DFT results

Crystal	Symmetry	Functional	Remark	Calculated band gap [eV]	measured
LaH3	Fm-3m	r2SCAN	doubtful: the gap is so narrow that the bands may be crossed or inverted	0.1	optical gap 1.87 eV
AgYS₂	R3̄m	RPBE	-	2.2	-